Simulation summary

| Compound | Space group | System | Functional | Result | lab value |
|---|---|---|---|---|---|
| InGaBiAs | P-4m2 | 2 + 2 superlattice | DFT (r2SCAN) | ρ 6.450 g/cc; avg. NN distance r_NN 2.638 angstrom; lattice constant a 4.381 angstrom; cell parameter along the c axis 12.57 angstrom; average distance from In to its 4 nearest neighbors 2.762 angstrom; average distance from Ga to its 4 nearest neighbors 2.637 angstrom | - |
| MnFeNi4GaSi | P4mm | 2 + 2 superlattice | DFT (PBEsol) | ρ 8.248 g/cc; avg. NN distance r_NN 2.467 angstrom; lattice constant a 3.640 angstrom; cell parameter along the c axis 13.47 angstrom; average distance from Ga to its 12 nearest neighbors 2.530 angstrom; average distance from Si to its 12 nearest neighbors 2.493 angstrom | - |
| ordered ZrMo0.5W0.5Se4 | Pm | 2 + 2 superlattice | r2SCAN+D3(BJ) | ρ 6.743 g/cc; avg. NN distance r_NN 2.574 angstrom; lattice constant a 6.094 angstrom; lattice parameter b 3.464 angstrom; cell parameter along the c axis 25.57 angstrom; angle β between the conventional lattice vectors a and c 93.60 deg | - |
| Pt2Cu3Au3 | P2/m | 1 + 1 superlattice | DFT (r2SCAN) | ρ 16.46 g/cc; avg. NN distance r_NN 2.681 angstrom; lattice constant a 4.694 angstrom; lattice parameter b 2.788 angstrom; cell parameter along the c axis 9.279 angstrom; angle β between the conventional lattice vectors a and c 103.2 deg | - |
| Co2ZrSiGe | Cmme | 2 + 2 superlattice | DFT (r2SCAN) | ρ 7.440 g/cc; avg. NN distance r_NN 2.370 angstrom; lattice constant a 5.312 angstrom; lattice parameter b 9.775 angstrom; cell parameter along the c axis 10.65 angstrom; average distance from Si to its 5 nearest neighbors 2.267 angstrom | - |
| InB2 | P6/mmm | - | DFT (PBEsol) | ρ 6.555 g/cc; avg. NN distance r_NN 2.112 angstrom; lattice constant a 3.128 angstrom; cell parameter along the c axis 4.078 angstrom; average distance from In to its 12 nearest neighbors 2.724 angstrom | - |
| NbSiC2 | Pmc21 | - | DFT (r2SCAN) | ρ 5.094 g/cc; avg. NN distance r_NN 1.923 angstrom; lattice constant a 3.286 angstrom; lattice parameter b 6.119 angstrom; cell parameter along the c axis 4.701 angstrom; average distance from Nb to its 4 nearest neighbors 2.144 angstrom | - |
| Ba2PtCuBiSb | P-6m2 | 1 + 1 superlattice | DFT (r2SCAN) | ρ 7.863 g/cc; avg. NN distance r_NN 2.968 angstrom; lattice constant a 4.616 angstrom; cell parameter along the c axis 9.888 angstrom; average distance from Sb to its 3 nearest neighbors 2.665 angstrom; average distance from Bi to its 3 nearest neighbors 2.665 angstrom | - |
| Rb2CuAuC4 | P4/mmm | 2 + 2 superlattice | DFT (r2SCAN) | ρ 3.892 g/cc; avg. NN distance r_NN 1.906 angstrom; lattice constant a 4.498 angstrom; cell parameter along the c axis 20.23 angstrom; average distance from Au to its 2 nearest neighbors 1.978 angstrom; average distance from Cu to its 2 nearest neighbors 1.834 angstrom | - |
| Fe2RbSe2 | I4/mmm | - | DFT (PBEsol) | ρ 5.675 g/cc; avg. NN distance r_NN 2.638 angstrom; lattice constant a 3.710 angstrom; cell parameter along the c axis 15.10 angstrom; average distance from Rb to its 20 nearest neighbors 3.790 angstrom | - |
| NiPtAl4 | Pmmn | 2 + 2 superlattice | DFT (r2SCAN) | ρ 6.248 g/cc; avg. NN distance r_NN 2.451 angstrom; lattice constant a 4.076 angstrom; lattice parameter b 5.778 angstrom; cell parameter along the c axis 8.163 angstrom; average distance from Pt to its 8 nearest neighbors 2.547 angstrom | - |
| CoF2 | P42/mnm | - | DFT (r2SCAN) | ρ 4.652 g/cc; avg. NN distance r_NN 1.999 angstrom; lattice constant a 4.648 angstrom; cell parameter along the c axis 3.202 angstrom; average distance from Co to its 6 nearest neighbors 2.036 angstrom | density = 4.46 g/cm³ (298 K), a = 4.695, c = 3.18 Å (rutile) |